When C6H21BN3P (No. 9) is calculated with r²SCAN+rVV10, the calculated smallest valence-to-conduction band separation at the same k-point is 5.15 eV. We ran r²SCAN+rVV10 on C13H10CdCl2N6 (No. 2) and found that its number of electrons in occupied 1s states per H atom is 0.7, its occupied H 1s band centre relative to the VBM is -5.68 eV, its number of electrons in occupied 3p states per Cl atom is 5.7 and its occupied Cl 3p band centre relative to the VBM is -0.56 eV. We ran r²SCAN on Y2MnCu3Ga4 (No. 115) and found that its V/N is 17.2 Å^3/atom. When La5Y11O24 (No. 1) is calculated with r²SCAN, the electron effective mass along a direction 7° from [1−1−1] is 0.63 m0, the electron effective mass along a direction 16° from [101] is 0.67 m0 and the effective mass of electrons (19° from the normal to the a–c plane) is 0.68 m0. We ran r²SCAN on HfPdIn5 (No. 123) and found that its real part of the dielectric constant at a wavelength of 633 nm is -3.6 and its ε″(633 nm) is 25. We ran r²SCAN+U+rVV10 on lead manganite (No. 13) and found that its principal EFG component Vzz at the Pb site is -19.6 ×10²¹ V/m² and its EFG asymmetry parameter η at the Pb site is 0.45. When B2 HfPt (No. 221) is calculated with r²SCAN (remark: metallic, and in good metals electrons carry most of the heat), the bulk-to-shear modulus ratio is 5.28, the compressional wave velocity is 3.76 km/s, the transverse elastic wave velocity vt is 1.46 km/s, the Debye sound velocity vD is 1.66 km/s, the ΘD is 188 K and the κ_min is 0.54 W m⁻¹ K⁻¹. We ran r²SCAN on HfZr3Sn2N2 (No. 156) and found that its calculated E_gap is 0.00 eV. We ran r²SCAN on Y3Sc2Rh3 (No. 63) and found that its unscreened free-carrier plasma energy ħω_p is 2.13 eV, its smallest principal Drude plasma energy ħω_p is 1.65 eV, its lowest bulk plasmon energy is 11.18 eV, its negative of the ratio of the real to the imaginary part of the permittivity at 633 nm is 0.01, its solar absorptivity of the opaque material is 44 % and its visible light transmittance of a 10 nm film is 28 %. We ran r²SCAN on MgCuIn (P-62m) and found that its calculated E_gap is 0.00 eV. We ran r²SCAN on Eu2MgSi2O7 (P-421m) and found that its m*_DOS (electrons) is 0.33 m0, its effective density of states in the conduction band at room temperature is 4.7e+18 per cm³, its E(next same-spin CB) − E(lowest CB) is 1.45 eV, its energy distance to the bottom of the conduction band of opposite spin is 0.29 eV and its energy separation to the next valence band of the same spin is 0.00 eV. We ran r²SCAN+U on VOF2 (P21/c) and found that its ΔHf is -2.85 eV/atom. When BaMgS2 (No. 129) is calculated with r²SCAN+rVV10, the mh* (ab plane) is 0.42 m0 and the effective mass of holes in the c direction is 34 m0. We ran r²SCAN on wurtzite-stannite Cu2ZnGeS4 (Pmn21) and found that its m*_DOS (electrons) is 0.20 m0, its effective density of states in the conduction band at room temperature is 2.3e+18 per cm³, its energy distance from the lowest conduction band to the next is 0.37 eV, its mh is 0.89 m0, its hole density-of-states effective mass is 1.1 m0 and its effective DOS Nv (T = 300 K) is 3.1e+19 per cm³. We ran r²SCAN+rVV10 shifted to the HSE06 gap on RbPd2Se3 (No. 166) and found that its n(0) is 3.22, its high-frequency dielectric constant ε∞ is 10.4, its real part of the complex refractive index at 589 nm is 3.01, its Δn(λ → ∞) is 0.762, its double refraction for 589 nm light is 0.313 and its direct absorption edge (α = 1 μm⁻¹) is 1.32 eV. When La4Zr3O12 (No. 1) is calculated with r²SCAN, the bulk-to-shear modulus ratio is 2.07, the compressional wave velocity is 5.47 km/s, the transverse elastic wave velocity vt is 2.97 km/s, the Debye sound velocity vD is 3.31 km/s, the ΘD is 402 K and the κ_min is 1.1 W m⁻¹ K⁻¹.